Computed values

CsMnSe2 (C2/c, no. 15); r2SCAN+rVV10; mean atomic volume 32.1 Å³/atom
K2MnU3O12 (R-3m); r2SCAN+U; formation energy relative to the convex hull 81 meV/atom; density ρ 5.60 g/cm³